formula & space group & system & functional & result \\
\hline
YNi₂In & Pmma & - & SevenNet-l3i5 (machine-learned potential) & shear modulus (Hill average) 26.69 GPa; Young's modulus (Hill average) 72.68 GPa; Poisson's ratio (Hill average) 0.361; longitudinal speed of sound in a polycrystal 4.091 km/s; transverse speed of sound in a polycrystal 1.906 km/s; elastic Debye temperature 243.2 K \\
ordered LuTa₀.₅Nb₀.₅O₄ & P-1 & 2/2 superlattice & SevenNet-l3i5+D3(BJ) (machine-learned potential) & shear modulus (Hill average) 69.47 GPa; Young's modulus (Hill average) 182.2 GPa; Poisson's ratio (Hill average) 0.311; longitudinal speed of sound in a polycrystal 5.365 km/s; transverse speed of sound in a polycrystal 2.809 km/s; elastic Debye temperature 410.7 K \\
ScCoB₂ & Amm2 & - & MACE-MPA-0 (machine-learned potential) & shear modulus (Hill average) 66.45 GPa; Young's modulus (Hill average) 170.6 GPa; highest zone-centre vibration of the computed cell 879.5 cm⁻¹; Poisson's ratio (Hill average) 0.284; longitudinal speed of sound in a polycrystal 7.010 km/s; transverse speed of sound in a polycrystal 3.851 km/s \\
HfZrCdC & Amm2 & 1 + 1 superlattice & PET-OMat-S (machine-learned potential) & shear modulus (Hill average) 70.90 GPa; Young's modulus (Hill average) 175.7 GPa; highest zone-centre vibration of the computed cell 581.1 cm⁻¹; Poisson's ratio (Hill average) 0.239; longitudinal speed of sound in a polycrystal 4.701 km/s; transverse speed of sound in a polycrystal 2.752 km/s \\
Sc₄AuCuAgCd & R-3m & 2/2 superlattice & SevenNet-0 (machine-learned potential) & shear modulus (Hill average) 10.94 GPa; Young's modulus (Hill average) 31.41 GPa; elastic constant C11 100.1 GPa; elastic constant C12 77.44 GPa; elastic constant C13 65.30 GPa; elastic constant C33 108.6 GPa \\
TiV3 & P4/nmm & - & PET-MAD-S 1.6 (machine-learned potential) & shear modulus (Hill average) 23.33 GPa; Young's modulus (Hill average) 65.48 GPa; elastic constant C11 180.5 GPa; elastic constant C12 80.09 GPa; elastic constant C13 84.15 GPa; elastic constant C33 161.7 GPa \\
ordered Mg₀.₅Zn₀.₅O & P3m1 & 3/3 superlattice & HSE06 & shear modulus (Hill average) 49.56 GPa; Young's modulus (Hill average) 132.4 GPa; Poisson's ratio (Hill average) 0.336; longitudinal speed of sound in a polycrystal 6.870 km/s; transverse speed of sound in a polycrystal 3.414 km/s; elastic Debye temperature 499.9 K \\
Ta₄Mn₃Fe & Pmmm & - & PET-OMat-S (machine-learned potential) & shear modulus (Hill average) 98.54 GPa; Young's modulus (Hill average) 257.3 GPa; highest zone-centre vibration of the computed cell 269.1 cm⁻¹; Poisson's ratio (Hill average) 0.306; longitudinal speed of sound in a polycrystal 5.075 km/s; transverse speed of sound in a polycrystal 2.685 km/s \\
SrPb₂ & P-3m1 & - & PET-OMAD-S (machine-learned potential) & shear modulus (Hill average) 11.97 GPa; Young's modulus (Hill average) 31.78 GPa; elastic constant C11 55.75 GPa; elastic constant C12 31.38 GPa; elastic constant C13 15.95 GPa; elastic constant C33 44.14 GPa \\
CsSrSb & P4/nmm & - & PET-OMAD-S (machine-learned potential) & shear modulus (Hill average) 6.65 GPa; Young's modulus (Hill average) 17.51 GPa; elastic constant C11 29.91 GPa; elastic constant C12 4.72 GPa; elastic constant C13 11.90 GPa; elastic constant C33 26.32 GPa \\
Ca2Rh2SiGeN2 & P21/m & 2 + 2 superlattice & PET-OMat-S (machine-learned potential) & shear modulus (Hill average) 48.51 GPa; Young's modulus (Hill average) 126.9 GPa; Poisson's ratio (Hill average) 0.308; longitudinal speed of sound in a polycrystal 5.782 km/s; transverse speed of sound in a polycrystal 3.044 km/s; elastic Debye temperature 398.5 K \\
ReMoB₂ & I-4m2 & 1/1 superlattice & MACE-MPA-0 (machine-learned potential) & shear modulus (Hill average) 162.6 GPa; Young's modulus (Hill average) 430.6 GPa; highest zone-centre vibration of the computed cell 598.7 cm⁻¹; Poisson's ratio (Hill average) 0.324; longitudinal speed of sound in a polycrystal 7.108 km/s; transverse speed of sound in a polycrystal 3.629 km/s \\
ordered Sc₃Si₀.₅Ge₀.₅S₂ & Pmmn & 2/2 superlattice & SevenNet-0 (machine-learned potential) & shear modulus (Hill average) 30.97 GPa; Young's modulus (Hill average) 82.63 GPa; Poisson's ratio (Hill average) 0.334; longitudinal speed of sound in a polycrystal 5.837 km/s; transverse speed of sound in a polycrystal 2.913 km/s; elastic Debye temperature 365.2 K \\
PtMn₂Ni₂ & P4/n & 2/2 superlattice & PET-OMat-S (machine-learned potential) & shear modulus (Hill average) 102.2 GPa; Young's modulus (Hill average) 269.8 GPa; Poisson's ratio (Hill average) 0.320; longitudinal speed of sound in a polycrystal 5.669 km/s; transverse speed of sound in a polycrystal 2.920 km/s; elastic Debye temperature 428.8 K \\
Pd₂AlSn & Pmc2₁ & 1/1 superlattice & MACE-MPA-0 (machine-learned potential) & shear modulus (Hill average) 32.37 GPa; Young's modulus (Hill average) 87.26 GPa; highest zone-centre vibration of the computed cell 272.9 cm⁻¹; Poisson's ratio (Hill average) 0.348; longitudinal speed of sound in a polycrystal 4.086 km/s; transverse speed of sound in a polycrystal 1.973 km/s \\
Ta₄MnP & P4/mcc & - & MACE-MPA-0 (machine-learned potential) & shear modulus (Hill average) 93.47 GPa; Young's modulus (Hill average) 252.2 GPa; elastic constant C11 404.6 GPa; elastic constant C12 201.4 GPa; elastic constant C13 226.8 GPa; elastic constant C33 389.3 GPa \\